- InGaZnO4 in P2/m, #10, Li substituting for Zn, Ga and Zn ordered in rows, charge +1, spin 1, about C1 symmetry, nucleus: In with 6 O at 2.15 to 2.26 Å, 3.09 Å from the atom with the most spin: DFT-HSE06 indium-115 quadrupole coupling constant eQV_zz/h 203 MHz, quadrupole asymmetry parameter 0.48, atomic spin population (Voronoi partitioning) -0.003 electrons, l = 0 projected spin population in the atom's PAW sphere -0.002 electrons, N_p↑ − N_p↓ in the atom's PAW sphere -0.002 electrons
- cubic In2O3, Ga substituting for In adjacent to an In vacancy defect, charge 0, spin 1/2, on the In site with 6 O at a mean 2.19 Å and the In site with 6 O at a mean 2.19 Å, about C1 symmetry, nucleus: In with 6 O at 2.09 to 2.49 Å, 2.49 Å from the atom with the most spin: DD-PBE0 on HSE06 geometries indium-115 quadrupole coupling constant eQV_zz/h 276 MHz, atomic spin population (Voronoi partitioning) -0.001 electrons